NaTlIn2Se4 [No. 97]
functional: r2SCAN+rVV10
static dielectric constant: 23.9

Li2Be(CN2)2 [No. 68]
functional: HSE
static dielectric constant: 6.1

K2PtTe2 [No. 71]
functional: r2SCAN+rVV10
static dielectric constant: 9.6

NaScS2 [R-3m]
functional: r2SCAN+rVV10
static dielectric constant: 13.8

Cs2CaCl4 [No. 139]
functional: r2SCAN+rVV10
static dielectric constant: 7.0

Nd14Ti15O39S12 [No. 25]
functional: r²SCAN
static dielectric constant: 94.8

RbLuF4 [No. 63]
functional: r²SCAN
static dielectric constant: 6.5

BiThO3(IO3) [No. 7]
functional: r2SCAN+D4
static dielectric constant: 21.8

PaReO6 [No. 148]
functional: r²SCAN
static dielectric constant: 203.3

AgGaSnSe4 [No. 82]
functional: r2SCAN+rVV10
static dielectric constant: 10.5

Rb2UTiO6 [No. 160]
functional: r²SCAN
static dielectric constant: 166.8

ScAlSe3 [C2/m]
functional: r²SCAN
static dielectric constant: 14.2

gold(III) phosphate [No. 72]
functional: r2SCAN+rVV10
static dielectric constant: 6.7

RbKSe3 [Cmc21]
functional: r2SCAN+rVV10
static dielectric constant: 7.8

La2MoO6 [I-42m]
functional: r2SCAN+D4
static dielectric constant: 14.9

CdSbSe2I [No. 12]
functional: r²SCAN
static dielectric constant: 43.6

zincospiroffite (Zn2Te3O8)
functional: HSE
static dielectric constant: 15.7
measured: static permittivity = 16.2 (monoclinic, ceramic, microwave)

InVO4 [I41/a]
functional: r²SCAN
static dielectric constant: 20.0

CdZnSi2As4 [I-4]
functional: r2SCAN+rVV10
static dielectric constant: 13.2

zinc zirconate [No. 161]
functional: r²SCAN
static dielectric constant: 31.2

Ba2NiZrO6 [Fm-3m]
functional: r²SCAN
static dielectric constant: 32.0

ScTeCl [No. 12]
functional: r2SCAN+rVV10
static dielectric constant: 13.0

RaZrO3 [No. 221]
functional: r²SCAN
static dielectric constant: 48.5

LiTiNiGa [F-43m]
functional: r2SCAN+rVV10
static dielectric constant: 31.9

KAgO [No. 139]
functional: r²SCAN
static dielectric constant: 5.9

Tl2CdGeTe4 [No. 121]
functional: r2SCAN+rVV10
static dielectric constant: 26.2